MACE-MPA-0 (machine-learned potential) predicts that Ta3W3Ru2 [Immm] has a ΔHf of -0.07 eV per atom.
MS-B86bl gives Hf5IrGa2 [I4/mmm] a ΔHf of -0.41 eV per atom.
PBEsol gives Y3Sc3C2 [C2] a ΔHf of -0.24 eV per atom.
PBEsol predicts that TaNi7 [P-6m2] has a ΔHf of -0.15 eV per atom.
r²SCAN predicts that RhPt5Ni4 [P4/mmm] has a ΔHf of -0.11 eV per atom.
SevenNet-l3i5 (machine-learned potential) gives CuZnP2O7 [C2/m] (remark: not the ground state) a ΔHf of -1.76 eV per atom.
MACE-MPA-0 (machine-learned potential) gives Ti3HfC4 [Cmmm] a ΔHf of -0.88 eV per atom.
mBEEF predicts that CuTePSe [R3m] has a ΔHf of 0.14 eV per atom.
HSE06 predicts that LaCeCu2Si2 [P-3m1] (remark: doubtful: it includes the strain energy of another functional's geometry) has a ΔHf of -0.76 eV per atom.
vdW-DF-cx predicts that VNi5 [C2/m] (remark: doubtful: it includes the strain energy of another functional's geometry) has a ΔHf of -0.19 eV per atom.
PET-MAD-S 1.6 (machine-learned potential) predicts that Au2ZnSiS4 [Pc] has a ΔHf of -0.52 eV per atom.
RPA@PBEsol gives Pt3Ni [P4/mmm] (remark: doubtful: it includes the strain energy of another functional's geometry) a ΔHf of -0.07 eV per atom.
PET-OMat-S (machine-learned potential) predicts that V3Cr5 [Im-3m] has a ΔHf of -0.07 eV per atom.
RPA@r²SCAN gives ZnTiGa2 [P4/mmm] a ΔHf of -0.39 eV per atom.
r²SCAN+D3(BJ) gives Hf3NbS8 [R-3m] a ΔHf of -1.70 eV per atom.
PBEsol predicts that In4BP2Sb3 [C2] has a ΔHf of 0.29 eV per atom.
r²SCAN gives Mg3In2O6 [R3m] a ΔHf of -2.33 eV per atom.
MACE-MPA-0 (machine-learned potential) gives NbW2CrN2 [P4mm] a ΔHf of -0.45 eV per atom.
PET-OMat-S (machine-learned potential) gives CoPt6In [P4/mmm] (remark: not the ground state) a ΔHf of -0.20 eV per atom.
SevenNet-l3i5 (machine-learned potential) predicts that post-perovskite CaRhO3 has a ΔHf of -1.69 eV per atom.
MS-PBEl predicts that WPt2S4Se2 [P3m1] (remark: doubtful: it includes the strain energy of another functional's geometry) has a ΔHf of -0.25 eV per atom.
PBEsol predicts that MoInO2 [R-3m] has a ΔHf of -1.36 eV per atom.
PET-OMat-S (machine-learned potential) gives Sc6P2SbAs3 [Cm] a ΔHf of -1.32 eV per atom.
r²SCAN+rVV10 predicts that Mg5BeNiS8 [Immm] has a ΔHf of -1.28 eV per atom.